Computed values

ScPb2TaO6 (space group Pmm2) / PW91 / calculated largest energy gap near the Fermi level 2.524 eV / calculated E_gap (HOMO-LUMO) 2.524 eV
Bi4SeS (space group P-3m1) / PBE+D3(BJ) / DOS within ~0.4 eV of EF 0.415 states/eV per atom
VCrBr5Cl, sheet / DFT (PBEsol) (remark: doubtful) / E_vac − E_VBM 5.5 eV
skippenite (Bi2Se2Te) (space group R-3m), sheet, 1 layer / r2SCAN+D4 / electron affinity χ 4.6 eV
Ga4AsSb3 (space group R3m), neutral Ga vacancy defect (site 3 of 4), 32-atom supercell / DFT (PBEsol) / DOS within ~0.4 eV of EF 0.235 states/eV per atom
CsRb3H4 (space group Pm-3m) / DFT (PBEsol) / cell parameter a 6.030 Å
SrZrO3 (space group Pnma), (001) surface, 8.7 Å film / RPBE / calculated bandgap energy 3.5 eV
Cu3Ni (space group Pm-3m) / r2SCAN meta-GGA (remark: doubtful) / average vF 5.212 10⁵ m/s
Sn2CGe (space group Cm), Al incorporated on the Sn sublattice (next to 1 C), 1 out of 18 / RPBE (remark: doubtful: it includes the strain energy of another functional's geometry) / energy of substitution -0.8 eV
chalcopyrite-type ZnSnSb2 (1 1 0), t_film = 6.7 Å / r2SCAN meta-GGA / surface energy per unit area 0.6 J m⁻²
rock salt ThN (space group Fm-3m), S incorporated on the N sublattice, 1 out of 16 / DFT (PBEsol) / DOS within ~0.4 eV of EF 0.434 states/eV per atom
Pd6Si2Ge (space group P-6) / MACE-MPA-0 (machine-learned potential) / transverse wave speed cT in a polycrystalline solid 2.263 km/s / θD from elastic constants 309.1 K
TaRu2Al (space group P4/mmm) / DFT (PBE) (remark: doubtful: it includes the strain energy of another functional's geometry) / formation energy from the elements -0.6 eV/atom
Al2PAs (11-20) (space group R3m), t_film = 13.8 Å / revPBE (remark: doubtful: it includes the strain energy of another functional's geometry) / surface energy per unit area 0.7 J m⁻²
Ir2Zn11 (space group I-43m) / DFT (PBE) (remark: doubtful) / DOS within ~0.4 eV of EF 0.319 states/eV per atom
In3GaBr3 (space group Pm-3m), Al substituting for Ga, 1 in 4 / DFT (PBE) / DOS within ~0.4 eV of EF 0.310 states/eV per atom
TeSe (space group P3221), neutral Cu interstitial, 24-atom cell / PBE+D3(BJ) / displacement d_max of the most displaced host atom 0.324 Å
Zr2TaC3 (0 0 1) (space group I4/mmm), t_film = 6.9 Å / DFT (PBE) (remark: doubtful: it includes the strain energy of another functional's geometry) / surface energy per unit area 1.5 J m⁻²
In2Ga3P2As3 (0 1 0) (space group Imm2), t_film = 4.1 Å / DFT-LDA / E_vac − E_VBM 5.1 eV
SnSi2C3 (1 0 0) (space group Imm2), t_film = 9.7 Å / DFT-LDA (remark: doubtful: it includes the strain energy of another functional's geometry) / surface energy per unit area 2.6 J m⁻²
Zn2Sn3O8 (space group P63mc), neutral Zn vacancy (4-fold site), 26-atom cell / HSE06 hybrid DFT / calculated largest energy gap near the Fermi level 1.569 eV / calculated E_gap (HOMO-LUMO) 1.427 eV / net spin magnetisation per cell 2 μB / maximum local spin moment 0.528 μB
Ta2NbGe6 (space group C222) / DFT-LDA (remark: doubtful: it includes the strain energy of another functional's geometry) / ΔH_mix relative to TaGe2 (P6222) and NbGe2 (P6222) -1.063 meV/atom
Sc3AlN4 (space group I4/mmm), Pb incorporated on the Al sublattice, 1 out of 4 / DFT (PBEsol) / energy of substitution 5.2 eV
In2ClBr (space group Amm2) / rev-vdW-DF2 / formation energy from the elements -0.9 eV/atom